HSE06 gives BaSeO3 [P21/m] an electronic permittivity of 3.08, a refractive index of 1.76, a birefringence of 0.093, a reflectance below the gap of 0.075 and an electronic polarisability of 8.55 Å³ per formula unit. r2SCAN predicts that alpha-Y2NCl3 has an electron Frohlich coupling of 3.37, an electron polaron binding of 147 meV, an electron polaron mass of 2.6 m_e and a mean longitudinal polar phonon of 42 meV.